First-principles data

| formula | symmetry | functional | position of the lowest unoccupied 4f level (r2SCAN+U) [eV] | r2SCAN+U energy of the highest occupied 4f state [eV] |
|---|---|---|---|---|
| LiEuF₃ | P6₃/mmc | r2SCAN+U, with Eu²⁺ and U = 5 eV | 15.3 | 4.6 |
| EuHfO3 | Pnma | r2SCAN+U, with Eu²⁺ and U = 5 eV | 13.1 | 2.3 |
| SrEu(CO3)2 | R3m | r2SCAN+U, with Eu²⁺ and U = 5 eV | 12.6 | 1.8 |
| CaEu₂H₆ | P6̄2m | r2SCAN+U, with Eu²⁺ and U = 5 eV | 11.2 | 1.0 |
| EuSiO₂(OH)₂ | C2 | r2SCAN+U, with Eu²⁺ and U = 5 eV | 13.0 | 2.5 |
| Eu₂HF₄ | R3̄m | r2SCAN+U, with Eu²⁺ and U = 5 eV | 15.2 | 4.6 |
| Eu₂BrClF₂ | P4mm | r2SCAN+U, with Eu²⁺ and U = 5 eV | 12.9 | 2.2 |
| Eu₂TeF₂ | I4/mmm | r2SCAN+U, with Eu²⁺ and U = 5 eV | 9.9 | -0.7 |